Simulation summary

CsAuF3 (I4/mmm) was studied in r2SCAN+rVV10, where its energy of formation equals -1.93 eV/atom.
CsBa3GeCl3 (Pm-3m) was studied in HSEsol, where its theoretical band gap equals 0.00 eV.